| Compound | System | Method | Remark | Result |
|---|---|---|---|---|
| bare a-HfO$_2$ | reaction MoCl5 → MoCl4* + Cl*, 1.19 nm² cell | r²SCAN+rVV10 | not checked against measurements; one patch of a glass that a learned potential made | ΔE$_{rxn}$ (separated reactants → adsorbed products, surface annealed) -3.83 eV |
| NH$_2$/NH-terminated amorphous Si$_3$N$_4$ (4.3 NH$_2$/nm², 4.3 NH/nm²) | reaction N-H* + Mo(NMe2)4 → N-Mo(NMe2)3* + HNMe2 (Mo(NMe2)4 = tetrakis(dimethylamido)molybdenum) at a full inhibitor layer of acetylacetone (enol) (bound by Hacac + NH2* → C5H7O2* + NH3; 3.4 per nm²), less one molecule per cell,, 1.16 nm² cell | rev-vdW-DF2//r²SCAN+rVV10 | not checked against measurements; its edge-sharing tetrahedra may be unusually reactive; its electronic state is in doubt; one patch of a glass that a learned potential made; the slab has a lower form | ΔE$_{rxn}$ (separated reactants → adsorbed products) 1.77 eV |
| a-Al$_2$O$_3$ (7.2 OH/nm²) | reaction O-H* + Mo(MeCp)(CO)2(NO) → O-Mo(CO)2(NO)* + MeCpH (Mo(MeCp)(CO)2(NO) = dicarbonyl(methylcyclopentadienyl)(nitrosyl)molybdenum) at a full inhibitor layer of acetylacetone (enol) (bound by Hacac + OH* → C5H7O2* + H2O; 3.6 per nm²), 1.11 nm² cell | r²SCAN+rVV10 | not checked against measurements; a surface atom is drawn up, over an unknown barrier; one patch of a glass that a learned potential made; the slab has a lower form | ΔE$_{rxn}$ (separated reactants → adsorbed products) 1.96 eV; energy of the separated products relative to the separated reactants 1.72 eV |
| bare TiN(100) | reaction Si(nPr)(OMe)3 → C6H15O3Si* + H* (by C-H scission, with the H going to the surface's N; Si(nPr)(OMe)3 = trimethoxy(propyl)silane), 1.16 nm² cell | r²SCAN+rVV10 | not checked against measurements | ΔE$_{rxn}$ (separated reactants → adsorbed products) -1.08 eV |
| amorphous SiO2 with 4.1 OH per nm² | reaction O-H* + SiMe2(nBu)(NMe2) → O-SiMe2(nBu)* + HNMe2 (SiMe2(nBu)(NMe2) = butyl(dimethylamino)dimethylsilane), 1.45 nm² cell | rev-vdW-DF2//r²SCAN+rVV10 | not checked against measurements; one patch of a glass that a learned potential made; the slab has a lower form | energy of the separated products relative to the separated reactants -1.11 eV |
| otherwise clean silicon (001)-(2×1) surface | reaction SiCl2* → SiCl* + Cl* (decomposition of an adsorbed fragment; the group's Cl moves to a surface Si atom that is two bonds from its site) bridging the two atoms of one dimer (Si and Si), 2.36 nm² cell | rev-vdW-DF2//r²SCAN+rVV10 | not checked against measurements; a state with two lone dangling bonds may have a lower, spin-polarized form | reaction energy ΔE -0.02 eV |
| amorphous AlN network | reaction Al-N + HCl → Al-Cl + H-N of one molecule with one Al-N bond, at one 1.9 Å bond picked as typical, with the attacked Al bonded to 4 N, and the leaving N to 4 Al at angles of 112°, 116° and 121° to the bond | r²SCAN+rVV10 | this method missed its lab check on reaction energies; a learned potential made the glass; other bonds change too; the search is unsure in glasses with a metal; the molecule falls apart with no barrier; the attacked bond doesn't fully break | reaction energy ΔE referenced to the isolated molecule and the bare glass, negative if favorable 2.55 eV |
| clean Ru(0001) surface | reaction RuO4 → RuO3* + O* at a full inhibitor layer of pyridine (bound by pyridine → pyridine*; 2.5 per nm²), less one molecule per cell,, 1.57 nm² cell | r²SCAN+rVV10 | not checked against measurements | ΔE$_{rxn}$ (separated reactants → adsorbed products) -5.70 eV |
| cyclo[CH$_2$CH$_2$CH$_2$CH$_2$CH$_2$CH$_2$CH$_2$CH$_2$]* → cyclo[CH$_2$CH$_2$CH$_2$CH$_2$CH$_2$CH$_2$CH$_2$CH]* + H* on Ir(211) | - | RPBE//rev-vdW-DF2 | not checked against measurements | ΔE$_r$ (each adsorbed species calculated separately) -0.43 eV |
| HCO(ads) → CO(ads) + H(ads) on hexagonal MoSi$_2$(10-11) (Si termination) | - | optB88-vdW//rev-vdW-DF2 | not checked against measurements | ΔE$_r$ (each adsorbed species calculated separately) -0.01 eV |
| surface dissociation step CH$_3$NH$_2$* + * → CH$_3$NH* + H* on Al/Rh-terminated RhAl(110) | - | r²SCAN+rVV10//rev-vdW-DF2 | not checked against measurements | ΔE$_r$ (each adsorbed species calculated separately) -0.17 eV |
| dissociation of adsorbed SiBr$_2$N(CH$_3$)$_2$ to adsorbed N(CH$_3$)$_2$ and SiBr$_2$ on Si-terminated TiSi(210) (lattice constants b < c < a) | - | optB88-vdW//rev-vdW-DF2 | not checked against measurements | ΔE$_r$ (each adsorbed species calculated separately) 0.27 eV |
| reaction HCO(a) → CH(a) + O(a) on RhSi(011) in the MnP structure with Si termination (axes b < a < c) | - | r²SCAN+rVV10//rev-vdW-DF2 | not checked against measurements | ΔE$_r$ (each adsorbed species calculated separately) 0.67 eV |
| breakdown of CCN already adsorbed on Al/Co-terminated CoAl(110) into CN* and adsorbed C | - | optB88-vdW//rev-vdW-DF2 | not checked against measurements | ΔE$_r$ (each adsorbed species calculated separately) -0.49 eV |
| bare W(110) | reaction Hf(MeCp)2Me2 → HfC13H15* + H* + H* + CH3* (in which further bonds part too; Hf(MeCp)2Me2 = dimethylbis(methylcyclopentadienyl)hafnium), 1.13 nm² cell | r²SCAN+rVV10 | not checked against measurements; other bonds change too | ΔE$_{rxn}$ (separated reactants → adsorbed products, surface annealed) -5.38 eV |
| clean Mo(110) surface | reaction Zr(NMe2)4 → Zr(NMe2)3* + NMe2* (Zr(NMe2)4 = tetrakis(dimethylamido)zirconium), 1.12 nm² cell | optB88-vdW//r²SCAN+rVV10 | not checked against measurements | ΔE$_{rxn}$ (separated reactants → adsorbed products) -3.55 eV |
| the reaction cyclo[CCHCHCHCH]* → CHCHCHCHC* on Al/Ir-terminated IrAl(110) | - | RPBE//rev-vdW-DF2 | not checked against measurements | ΔE$_r$ (each adsorbed species calculated separately) 0.46 eV |
| the reaction CH3CHO* → CH3CO* + H* on Cu(111) | - | RPBE//rev-vdW-DF2 | not checked against measurements | ΔE$_r$ (each adsorbed species calculated separately) 0.53 eV |
| decomposition of surface-bound Mo(CO)$_2$ to surface-bound Mo(CO) and CO on silicon-terminated Mo$_3$Si(110) | - | RPBE//rev-vdW-DF2 | this method puts whole depositions too far uphill | ΔE$_r$ (each adsorbed species calculated separately) 0.12 eV |
| the reaction SiH2CH3* → SiHCH3* + H* on Ru/Si-terminated CsCl-type RuSi(110) | - | RPBE//rev-vdW-DF2 | not checked against measurements | ΔE$_r$ (each adsorbed species calculated separately) 0.30 eV |
| Si$_{32}$C$_{16}$O$_{48}$H$_{32}$ model of organosilicate glass (SiCOH) in which one bridge in four is CH$_2$ | reaction Si-O + HBr → Si-Br + H-O of one molecule with one Si-O bond, mean over 3 typical bonds | rev-vdW-DF2 on r²SCAN+rVV10 geometries | the same calculation in r2SCAN+rVV10 missed its lab check on reaction energies; the glass is a bond-switching model; at some sites the attacked bond doesn't fully break | reaction energy ΔE referenced to the isolated molecule and the bare glass, negative if favorable 1.05 eV |
| otherwise hydrogen-terminated Si(110) surface | reaction SiH2Cl* + H* → SiH2* + HCl(g) (elimination from an adsorbed fragment; the group's Cl leaves with the other site's H) at two bonded surface atoms (Ge-SiH2Cl and Ge-H), 1.25 nm² cell | RPBE//r²SCAN+rVV10 | not checked against measurements; the path's product lies well above the lowest | overall reaction energy, products separated 2.25 eV |
| CO$_2$(ads) → CO(ads) + O(ads) on Rh(211) at an O precoverage of 15.0 nm⁻² | 1.07 nm² cell | optB88-vdW//rev-vdW-DF2 | not checked against measurements; the surface itself rearranges; an adsorbed state may be short-lived; the search may have missed a lower arrangement of the layer | ΔE$_r$ (each adsorbed species calculated separately) 2.10 eV |
| the reaction Mo((CH3)3CNH)((CH3)3CN)(NH)* → Mo((CH3)3CN)2(NH)* + H* on Mo/N-terminated β-Mo2N(001) | - | RPBE//rev-vdW-DF2 | this method puts whole depositions too far uphill | ΔE$_r$ (each adsorbed species calculated separately) -0.06 eV |